{"formula": "Mg3In2Se6", "sg": "R3", "xc": "r²SCAN+rVV10", "vibrational free energy at 50 K [meV atom⁻¹]": 30, "vibrational free energy at 100 K [meV atom⁻¹]": 25, "vibrational free energy at 200 K [meV atom⁻¹]": 3, "vibrational free energy at 298 K [meV atom⁻¹]": -30, "vibrational free energy at 600 K [meV atom⁻¹]": -173, "vibrational free energy at 1000 K [meV atom⁻¹]": -422}
{"formula": "Ba2MgB6O12", "sg": "R-3", "xc": "r²SCAN", "vibrational free energy at 50 K [meV atom⁻¹]": 108, "vibrational free energy at 100 K [meV atom⁻¹]": 107, "vibrational free energy at 200 K [meV atom⁻¹]": 99, "vibrational free energy at 298 K [meV atom⁻¹]": 85, "vibrational free energy at 600 K [meV atom⁻¹]": 15, "vibrational free energy at 1000 K [meV atom⁻¹]": -127}
{"formula": "elpasolite Cs2LiLuCl6", "xc": "r²SCAN+rVV10", "vibrational free energy at 50 K [meV atom⁻¹]": 24, "vibrational free energy at 100 K [meV atom⁻¹]": 18, "vibrational free energy at 200 K [meV atom⁻¹]": -8, "vibrational free energy at 298 K [meV atom⁻¹]": -45, "vibrational free energy at 600 K [meV atom⁻¹]": -201, "vibrational free energy at 1000 K [meV atom⁻¹]": -468}
{"formula": "lanthanum tetraphosphate", "sg": "C2/c", "xc": "r²SCAN", "vibrational free energy at 50 K [meV atom⁻¹]": 92, "vibrational free energy at 100 K [meV atom⁻¹]": 91, "vibrational free energy at 200 K [meV atom⁻¹]": 82, "vibrational free energy at 298 K [meV atom⁻¹]": 67, "vibrational free energy at 600 K [meV atom⁻¹]": -10, "vibrational free energy at 1000 K [meV atom⁻¹]": -163}
{"formula": "Mg14ZnFeO16", "sg": "P4/mmm", "xc": "r²SCAN+U", "vibrational free energy at 50 K [meV atom⁻¹]": 71, "vibrational free energy at 100 K [meV atom⁻¹]": 71, "vibrational free energy at 200 K [meV atom⁻¹]": 66, "vibrational free energy at 298 K [meV atom⁻¹]": 55, "vibrational free energy at 600 K [meV atom⁻¹]": -16, "vibrational free energy at 1000 K [meV atom⁻¹]": -165}
{"formula": "AgIn2SbTe2", "sg": "I-4m2", "xc": "r²SCAN+rVV10", "vibrational free energy at 50 K [meV atom⁻¹]": 17, "vibrational free energy at 100 K [meV atom⁻¹]": 9, "vibrational free energy at 200 K [meV atom⁻¹]": -23, "vibrational free energy at 298 K [meV atom⁻¹]": -67, "vibrational free energy at 600 K [meV atom⁻¹]": -245, "vibrational free energy at 1000 K [meV atom⁻¹]": -541}
{"formula": "LaNi4B", "sg": "P6/mmm", "xc": "r²SCAN", "vibrational free energy at 50 K [meV atom⁻¹]": 42, "vibrational free energy at 100 K [meV atom⁻¹]": 39, "vibrational free energy at 200 K [meV atom⁻¹]": 23, "vibrational free energy at 298 K [meV atom⁻¹]": -2, "vibrational free energy at 600 K [meV atom⁻¹]": -121, "vibrational free energy at 1000 K [meV atom⁻¹]": -337}
{"formula": "Sc4SiSe3", "sg": "I4/mmm", "xc": "r²SCAN", "vibrational free energy at 50 K [meV atom⁻¹]": 35, "vibrational free energy at 100 K [meV atom⁻¹]": 32, "vibrational free energy at 200 K [meV atom⁻¹]": 16, "vibrational free energy at 298 K [meV atom⁻¹]": -11, "vibrational free energy at 600 K [meV atom⁻¹]": -134, "vibrational free energy at 1000 K [meV atom⁻¹]": -357}
{"formula": "Ag6ZnF12", "sg": "R-3", "xc": "r²SCAN", "vibrational free energy at 50 K [meV atom⁻¹]": 34, "vibrational free energy at 100 K [meV atom⁻¹]": 30, "vibrational free energy at 200 K [meV atom⁻¹]": 11, "vibrational free energy at 298 K [meV atom⁻¹]": -19, "vibrational free energy at 600 K [meV atom⁻¹]": -151, "vibrational free energy at 1000 K [meV atom⁻¹]": -385}
{"formula": "Sn(SeO3)2", "sg": "Pa-3", "xc": "r²SCAN", "vibrational free energy at 50 K [meV atom⁻¹]": 70, "vibrational free energy at 100 K [meV atom⁻¹]": 67, "vibrational free energy at 200 K [meV atom⁻¹]": 56, "vibrational free energy at 298 K [meV atom⁻¹]": 37, "vibrational free energy at 600 K [meV atom⁻¹]": -56, "vibrational free energy at 1000 K [meV atom⁻¹]": -233}
{"formula": "ZnPt3O8", "sg": "R-3m", "xc": "r²SCAN+rVV10", "vibrational free energy at 50 K [meV atom⁻¹]": 71, "vibrational free energy at 100 K [meV atom⁻¹]": 70, "vibrational free energy at 200 K [meV atom⁻¹]": 61, "vibrational free energy at 298 K [meV atom⁻¹]": 45, "vibrational free energy at 600 K [meV atom⁻¹]": -37, "vibrational free energy at 1000 K [meV atom⁻¹]": -200}
{"formula": "ScAsS3", "sg": "Pnma", "xc": "r²SCAN+rVV10", "vibrational free energy at 50 K [meV atom⁻¹]": 40, "vibrational free energy at 100 K [meV atom⁻¹]": 37, "vibrational free energy at 200 K [meV atom⁻¹]": 22, "vibrational free energy at 298 K [meV atom⁻¹]": -4, "vibrational free energy at 600 K [meV atom⁻¹]": -122, "vibrational free energy at 1000 K [meV atom⁻¹]": -337}
{"formula": "SrSi2O5", "sg": "Cmce", "xc": "r²SCAN", "vibrational free energy at 50 K [meV atom⁻¹]": 90, "vibrational free energy at 100 K [meV atom⁻¹]": 89, "vibrational free energy at 200 K [meV atom⁻¹]": 84, "vibrational free energy at 298 K [meV atom⁻¹]": 72, "vibrational free energy at 600 K [meV atom⁻¹]": 6, "vibrational free energy at 1000 K [meV atom⁻¹]": -133}
{"formula": "Hf2NiRuSb2", "sg": "I-42d", "xc": "r²SCAN", "vibrational free energy at 50 K [meV atom⁻¹]": 29, "vibrational free energy at 100 K [meV atom⁻¹]": 26, "vibrational free energy at 200 K [meV atom⁻¹]": 7, "vibrational free energy at 298 K [meV atom⁻¹]": -23, "vibrational free energy at 600 K [meV atom⁻¹]": -158, "vibrational free energy at 1000 K [meV atom⁻¹]": -397}
{"formula": "FeOSe", "sg": "P21/c", "xc": "r²SCAN", "vibrational free energy at 50 K [meV atom⁻¹]": 38, "vibrational free energy at 100 K [meV atom⁻¹]": 36, "vibrational free energy at 200 K [meV atom⁻¹]": 20, "vibrational free energy at 298 K [meV atom⁻¹]": -5, "vibrational free energy at 600 K [meV atom⁻¹]": -125, "vibrational free energy at 1000 K [meV atom⁻¹]": -343}
{"formula": "MgBe2N2", "sg": "P-3m1", "xc": "r²SCAN", "vibrational free energy at 50 K [meV atom⁻¹]": 105, "vibrational free energy at 100 K [meV atom⁻¹]": 104, "vibrational free energy at 200 K [meV atom⁻¹]": 102, "vibrational free energy at 298 K [meV atom⁻¹]": 96, "vibrational free energy at 600 K [meV atom⁻¹]": 49, "vibrational free energy at 1000 K [meV atom⁻¹]": -65}